Calculated properties

crystal & system & functional & remark & initial-state average ICOHP of the back bonds to Au left unbroken, for surface Au that gains 1 added F neighbors [eV] & final-state average ICOHP of the unbroken back bonds to Au of surface Au atoms having 1 added F neighbors [eV] \\
\hline
bare Au(111) following fluorine adsorption, 27.5 × 10¹⁴ cm⁻² F added & 0.87 nm² supercell & r²SCAN+rVV10 & a rebuilt layer, which a real surface needn't reach; from a provisional projection & -0.65 & -0.75 \\